Calculated properties

Sc2IrSi (P21/m)
functional: DFT-r2SCAN
states at Fermi level with spin-orbit coupling: 0.46 per eV per atom
cohesive energy with spin-orbit coupling: 5.69 eV/atom

YAg2Al2 (P4/nmm)
functional: DFT-r2SCAN
elastic constant (C11): 124 GPa
elastic constant (C12): 64.0 GPa
elastic constant (C13): 83.1 GPa
elastic constant (C33): 115 GPa
elastic constant (C44): 42.2 GPa
elastic constant (C66): 40.1 GPa

BaLaFe2O6 (P4/mmm)
functional: r2SCAN+U
mean Bader basin volume (Ba): 20.5 Å³
mean Bader basin volume (La): 17.2 Å³
mean Bader basin volume (Fe): 7.0 Å³
mean Bader basin volume (O): 11.7 Å³

Er3SiO4(SeO3)2F (Pnna)
functional: DFT-r2SCAN
hole mass (along a): 3.0 m_e
hole mass (along c): 8.3 m_e
hole mass (along b): 34 m_e

Au5ZnSb (P4/mmm)
functional: DFT-r2SCAN
bulk modulus: 114 GPa

Zr2TiNi2Pd2As4 (Pm)
functional: DFT-r2SCAN
electrons per atom (filled shells, Zr 4d): 3.1
band centre from the Fermi level (filled shells, Zr 4d): -2.93 eV
electrons per atom (filled shells, Ti 3d): 2.9
band centre from the Fermi level (filled shells, Ti 3d): -2.30 eV
electrons per atom (filled shells, Ni 3d): 8.9
band centre from the Fermi level (filled shells, Ni 3d): -2.23 eV

CsLi3Sn4Br12 (Im-3)
functional: r2SCAN+rVV10
mean Bader charge (Cs): 0.86 e
mean Bader charge (Li): 0.92 e
mean Bader charge (Sn): 1.21 e
mean Bader charge (Br): -0.70 e

Sn5Te4Se (I4/mmm)
functional: r2SCAN+rVV10
bulk modulus: 48 GPa